Calculated properties

[DFT-r2SCAN] Y₃Ag₂Si₃ in Cmcm: plasma frequency = 2.37 eV, rms Fermi velocity = 4.46 ×10⁵ m/s, resistivity times mean free path = 42.6 ×10⁻¹⁶ Ω m², lowest plasma frequency = 1.75 eV, highest plasma frequency = 2.80 eV, resistivity times mean free path along best axis = 33.0 ×10⁻¹⁶ Ω m²
[r2SCAN+rVV10] C₁₁H₁₅NO₂ in P2₁: gap slope with pressure = -39.4 meV/GPa, theoretical gap slope with log volume = 0.54 eV, theoretical least direct gap slope with log volume = 0.54 eV, hydrostatic bulk modulus = 13.8 GPa